First-principles data

formula & space group & case & theory & enthalpy difference with respect to the Pnma structure [meV per atom] \\
\hline
monoclinic Mg2SiO4 & C2/m & at 7.5 GPa & MACE-MPA-0 (machine-learned potential) & 239.1 \\